{"formula": "PtS2", "sg": "R-3m", "xc": "r²SCAN+D4", "calculated energy gap [eV]": 1.22, "observed": "PtS2 (P-3m1): band gap = 0.95 eV (layer-type structure)"}
{"formula": "Ba2LaTaO6", "sg": "C2/m, No. 12", "xc": "DFT-HSE06", "static dielectric constant κ": 40.7, "observed": "Ba(La0.5Ta0.5)O3 (alloy): static permittivity = 37 (ceramic, microwave)"}
{"formula": "Al2GeSe", "sg": "I-42d", "xc": "DFT-r2SCAN", "remark": "no self-trapped carrier was found", "hole self-trapping energy [eV]": 0.00}
{"formula": "ScHf15Ti16Al16", "sg": "P-3m1, No. 164", "xc": "DFT-r2SCAN", "volume per atom [Å^3/atom]": 18.2}
{"formula": "Ba4HfSb4", "sg": "P-43n", "xc": "r²SCAN+rVV10", "modulus of rigidity (G) [GPa]": 16, "E-modulus [GPa]": 41}
{"formula": "TlNdTe2", "sg": "R-3m, No. 166", "xc": "DFT-HSE06", "remark": "4f levels left out", "calculated energy gap [eV]": 0.96}
{"formula": "Tl8PbSnTe6", "sg": "I4/m, No. 87", "xc": "DFT-HSE06", "calculated smallest direct gap [eV]": 0.31, "calculated fundamental gap including spin–orbit effects [eV]": 0.00}
{"formula": "zinc-blende cadmium telluride", "sg": "F-43m, No. 216", "xc": "DFT-HSE06", "calculated smallest direct gap [eV]": 1.57, "calculated fundamental gap including spin–orbit effects [eV]": 1.27, "observed": "band gap = 1.5 eV (bulk)"}